rhombohedral ZnSrAsI (R-3m)
functional: PET-OMat-S+D3(BJ) (machine-learned potential)
remark: without LO-TO splitting
highest-frequency Γ mode without LO–TO splitting: 204 1/cm

Lu2S2Se (Immm)
functional: rev-vdW-DF2
remark: without LO-TO splitting
highest-frequency Γ mode without LO–TO splitting: 320 1/cm

Mn2N (Pnnm)
functional: DFT-r2SCAN
lattice parameter a: 4.379 Å
b: 4.918 Å
lattice parameter c: 2.780 Å
calculated density: 6.873 g/cc
mean nearest-neighbour (NN) spacing: 1.951 Å
mean separation ⟨d⟩ between nitrogen and its 6 closest neighbors: 1.960 Å
measured: Mn2N (phase not stated): density = 6.51 g/cm³ (X-ray)

tetragonal AlCu5Ag2 (I4/mmm)
functional: DFT-PBEsol
remark: without LO-TO splitting
highest-frequency Γ mode without LO–TO splitting: 292 1/cm

tetragonal GaSc2Mg (P4/mmm)
functional: DFT-r2SCAN
N(E) within ~0.2 eV of EF: 0.815 states/eV per atom
average band velocity magnitude at EF: 2.982 10⁵ m/s
intraband plasma frequency ωp (isotropic average): 3.613 eV
Drude plasma frequency for light polarized in the basal plane: 3.544 eV
orientation-averaged ρλ product: 14.73 10⁻¹⁶ Ω m²
in-plane ρλ product: 16.98 10⁻¹⁶ Ω m²

monoclinic HgCdZnAsI3 (Pm)
functional: BEEF-vdW
atomic volume: 40 A^3/atom

half-Heusler SnIrTa
functional: DFT-r2SCAN
remark: without LO-TO splitting
highest-frequency Γ mode without LO–TO splitting: 197 1/cm

monoclinic Ga2Ag2GeO6 (C2/m), at p = 9 GPa
functional: DFT-HSE06
computed E_gap: 2.6 eV

lithium niobate-type ZnGeO3, +2% strain applied along the [11-20] axis
functional: DFT (LDA)
strain energy per atom: 3.730 meV per atom
longitudinal stress in uniaxial tension (+) or compression (−): 6.415 GPa

MgPb2Zn2Se5 (I-4m2)
functional: DFT-HSE06
min. optical phonon freq. at Γ (imag. as negative): -35.25 1/cm

orthorhombic ZnCaSrAs2 (Cmc2_1), +0.8% (100) biaxial strain
functional: DFT-HSE06
distance from arsenic to the furthest atom in its first coordination sphere: 3.212 Å
lattice strain perpendicular to the (100) planes: -0.414 %

La6As3P (Cm), +1% uniaxial strain along [100]
functional: DFT-PBEsol
atomic volume: 32 A^3/atom

ScSbSe3 (P21/m)
functional: GLLB-SC
electron band mass: 0.63 mₑ

orthorhombic AgCaAsO4 (Cmcm)
functional: DFT-HSE06
computed E_gap: 3.1 eV

tetragonal LiRh2Zr (P4/mmm)
functional: MACE-MPA-0 (machine-learned potential)
atomic volume: 15 A^3/atom

wurtzite InSb (P6_3mc)
functional: DFT-r2SCAN
min. optical phonon freq. at Γ (imag. as negative): 31.56 1/cm